DFT results

crystal; symmetry; system; functional; mean density of states in a window of roughly ±0.4 eV centred on E_F [states/eV per atom]
SnGe₇C₄; Cm; -; r2SCAN; 0.114
WMo₃Te₈; Pm; under uniaxial strain of -1% in the [010] direction; r2SCAN+rVV10; 0.316
Zr₂Sb₂TeSe; P2₁/m; 3 GPa; PBEsol; 0.489
TaAsI; P6̄m2; -; PBE; 0.697